DFT results

According to DD-PBE0 on HSE06 geometries, the P-Bi pair (P$_\text{Ge}$–Bi$_\text{Ge}$) in Ge-I (at the measured lattice, charge +1, spin 1/2, about Cs symmetry, nucleus: Ge with 3 Ge at 2.43 Å and 1 Bi at 2.70 Å, 4.48 Å from the atom with the most spin) (remark: this charge is never the stable one; rough, as it's sensitive to the k-mesh; the isotropic part lacks core polarization) has an isotropic ⁷³Ge hyperfine constant of -0.79 MHz and an anisotropic ⁷³Ge hyperfine coupling constant b (A∥ = a + 2b) of -2.85 MHz.